With r2SCAN on HSE06 geometries, we obtain for an O vacancy in corundum (Al₂O₃) (charge -1, spin 1/2, about C1 symmetry, nucleus: Al with 5 O at 1.83 to 2.05 Å, 3.61 Å from the atom with the most spin) (remark: this charge is never the stable one; the isotropic part lacks core polarization) an isotropic ²⁷Al hyperfine coupling a of 527 MHz and an axial ²⁷Al hyperfine coupling b (A∥ = a + 2b) of 22.8 MHz.